First-principles data

When HfZrCuAgSn4 (Pm) (superlattice with a 2 + 2 repeat) is calculated with r2SCAN meta-GGA, the mean distance from Cu to its 12 nearest neighbours is 2.950 Å and the mean distance from Ag to its 12 nearest neighbours is 2.986 Å.
We ran r2SCAN meta-GGA on W2Pt2AlCu (P2_1/m) (superlattice with a 2 + 2 repeat) and found that its mean distance from Cu to its 12 nearest neighbours is 2.701 Å and its mean distance from Al to its 12 nearest neighbours is 2.694 Å.